First-principles data

Crystal	Space group	System	Method	Remark	Result	experiment
VAl12	Im-3	-	DFT (PBEsol)	-	near-Fermi-level density of states (DOS, window half-width ≈ 0.4 eV) 0.533 states/eV per atom	-
Fe₃Co₂PdNi₆	Pm, #6	-	DFT (PBEsol)	-	near-Fermi-level density of states (DOS, window half-width ≈ 0.4 eV) 1.059 states/eV per atom; spin polarization ratio near the Fermi energy -49.40 %; largest atomic spin magnetic moment 2.749 μ_B	-
Ni₅Al₆	Immm, #71	+2% biaxial (001) strain at constant perpendicular cell length	vdW-DF-cx	-	near-Fermi-level density of states (DOS, window half-width ≈ 0.4 eV) 0.410 states/eV per atom	-
Pd₃AuIn₅Sn₃	Cm, #8	in the Cu₃AuIn₅Sn₃ lattice	HSE03	-	near-Fermi-level density of states (DOS, window half-width ≈ 0.4 eV) 0.305 states/eV per atom	-
La₄GeAsSe₂	Imma, #74	Imma-ordered, unlike-pair fraction 46%	DFT (PBEsol)	-	near-Fermi-level density of states (DOS, window half-width ≈ 0.4 eV) 0.330 states/eV per atom; ΔE relative to the P2/m configuration 0.009 meV per atom	-
NaBa₃Ta₂O₉	P3̄m1, #164	shear strain of +1.8% between the [11̄00] and [112̄0] directions	r2SCAN meta-GGA	-	near-Fermi-level density of states (DOS, window half-width ≈ 0.4 eV) 0.641 states/eV per atom; elastic strain energy 0.919 meV per atom; shear stress 1.128 GPa	-
Sr2CaLaNi8	R3m	at 4 GPa	BEEF-vdW	-	near-Fermi-level density of states (DOS, window half-width ≈ 0.4 eV) 0.712 states/eV per atom	-
La₂NiGa₁₀	I4/mmm, #139	biaxial ε∥ = +3%, (100) plane	OFR2	-	near-Fermi-level density of states (DOS, window half-width ≈ 0.4 eV) 0.282 states/eV per atom	-
Sn₃Ge₂Pb₇	P3m1, #156	-	DFT (PBEsol)	-	near-Fermi-level density of states (DOS, window half-width ≈ 0.4 eV) 0.252 states/eV per atom	-
NbSTe	Cm, #8	under an applied pressure of 6 GPa	SOGGA	doubtful: the average over energy may be far from the value at the Fermi level itself, and can even change the other way	near-Fermi-level density of states (DOS, window half-width ≈ 0.4 eV) 0.697 states/eV per atom	-
Cr₄HfSe₈	P3̄m1, #164	-	mBEEF	-	near-Fermi-level density of states (DOS, window half-width ≈ 0.4 eV) 0.246 states/eV per atom; spin polarization ratio near the Fermi energy 51.00 %; largest atomic spin magnetic moment 3.077 μ_B	-
lanthanum cuprate	Cmce, #64	+3% biaxial (001) strain at constant perpendicular cell length	r2SCAN meta-GGA	-	near-Fermi-level density of states (DOS, window half-width ≈ 0.4 eV) 0.143 states/eV per atom; elastic strain energy 22.66 meV per atom; average of the two in-plane principal stresses (tension taken as positive) 8.573 GPa	-
W₂V₂STe₇	P3m1, #156	-	r2SCAN+rVV10	-	near-Fermi-level density of states (DOS, window half-width ≈ 0.4 eV) 0.209 states/eV per atom; spin polarization ratio near the Fermi energy -1.58 %; largest atomic spin magnetic moment 1.177 μ_B	-
Rh2O3(II)-type ferric oxide	Pbcn, #60	biaxial ε∥ = -2.25%, (100) plane	BEEF-vdW	-	near-Fermi-level density of states (DOS, window half-width ≈ 0.4 eV) 1.237 states/eV per atom; spin polarization ratio near the Fermi energy -25.84 %; largest atomic spin magnetic moment 3.397 μ_B	unstrained Fe2O3 (α, R-3c): ordered moment = 4.9 μB (for Fe)
AgCu₂GaTe₄	Pmm2, #25	-	DFT (PBEsol)	-	near-Fermi-level density of states (DOS, window half-width ≈ 0.4 eV) 0.551 states/eV per atom; ΔE relative to the I4̄2m configuration 9.072 meV per atom	-
Ag₂CuSnTe₄	Fmm2, #42	-	DFT-LDA	-	near-Fermi-level density of states (DOS, window half-width ≈ 0.4 eV) 0.452 states/eV per atom	-
Fe₁₀CoPd	C2/m, #12	+2% [010] uniaxial strain	HSE06 hybrid DFT	-	near-Fermi-level density of states (DOS, window half-width ≈ 0.4 eV) 0.358 states/eV per atom; spin polarization ratio near the Fermi energy -41.21 %; largest atomic spin magnetic moment 3.200 μ_B	-
V11Fe	Immm	-	optB88-vdW	-	near-Fermi-level density of states (DOS, window half-width ≈ 0.4 eV) 1.369 states/eV per atom	-
Ti4CoCu8Al3	P4/mmm	-0.8% biaxial strain in the (001) plane	DFT (PBEsol)	-	near-Fermi-level density of states (DOS, window half-width ≈ 0.4 eV) 0.787 states/eV per atom; spin polarization ratio near the Fermi energy -11.55 %; largest atomic spin magnetic moment 1.289 μ_B; elastic strain energy 0.589 meV per atom; average of the two in-plane principal stresses (tension taken as positive) -0.757 GPa	-
MoGeO₄	Pmmm, #47	-	SCAN+rVV10	-	near-Fermi-level density of states (DOS, window half-width ≈ 0.4 eV) 0.263 states/eV per atom; spin polarization ratio near the Fermi energy 44.73 %; largest atomic spin magnetic moment 1.521 μ_B	-
AgAu₇CuSn₂	Cm, #8	-	HSE06 hybrid DFT	-	near-Fermi-level density of states (DOS, window half-width ≈ 0.4 eV) 0.266 states/eV per atom	-
Sc₂Ge₂Te₇	C2/m, #12	-	LAK	-	near-Fermi-level density of states (DOS, window half-width ≈ 0.4 eV) 0.397 states/eV per atom	-
HfTaNb₂S₈	C2/m, #12	+3% biaxial (100) strain at constant perpendicular cell length	vdW-DF-C09	-	near-Fermi-level density of states (DOS, window half-width ≈ 0.4 eV) 0.441 states/eV per atom	-
fluorite-type bismuth dioxide	-	-	HSE06 hybrid DFT	-	near-Fermi-level density of states (DOS, window half-width ≈ 0.4 eV) 0.487 states/eV per atom	-